With GGA-PBEsol, we obtain for LiLa₂AuO₂Te₂ (P-4m2) (remark: doubtful) a mean electronic relative permittivity of 9.009 and a long-wavelength refractive index (mean over directions) of 3.002.